Simulation summary

[HSE06 + SOC] InP0.1875As0.8125/InAs heterostructure, (001) orientation, at the in-plane lattice constant of InAs0.875P0.125: conduction-band offset (second layer minus the first layer) = -0.086 eV, valence-band offset (first layer minus the second layer) = -0.078 eV, computed energy gap of the first layer = 0.467 eV, computed energy gap of the second layer = 0.303 eV
[r2SCAN+rVV10 with HSE06 band edges] MoO3/ZrNCl van der Waals heterostructure (remark: unreliable, as it has next to no gap; this method failed a lab check: barrier for holes): valence-band offset (bottom layer minus the top layer) = 2.219 eV
[r2SCAN+rVV10] I-42m Zr3GeO8 (101) on top of P-6m2 WN (0001) (remark: this method missed its lab check): static dielectric constant κ of the film's parent bulk crystal perpendicular to the interface = 24.4, clamped-ion bulk permittivity of the film material in the film thickness direction = 4.86
[HSE] Al in place of Si at the interface of β-Si3N4 on Si(111), 1.95×10¹⁴ per cm² (remark: energies inside the insulator are largely the cost of charging the slab; an idealized interface; this method failed its lab check): relative energy when substituting for Si in the bulk-like region of Si (main interface site = 0) = 1.10 eV, E(Si site, 1st atomic layer of Si) − E(main interface site) = 0.00 eV